Formula; Symmetry; System; Theory; Result
orthorhombic Al3PAs2; Imm2, No. 44; -; HISS; computed direct gap E_g,dir 2.583 eV
tetragonal Ba2MnZn2P2O2; I4/mmm, No. 139; lattice parameters set to Ba2MnZn2As2O2 values; optB88-vdW; total magnetic moment per atom 0.52 μ_B/atom